| formula | symmetry | method | lowest optical-branch frequency at the BZ center (negative for an imaginary mode) [cm-1] |
|---|---|---|---|
| HfSrSb$_2$S$_2$ | P4mm | PBE | -104.4 |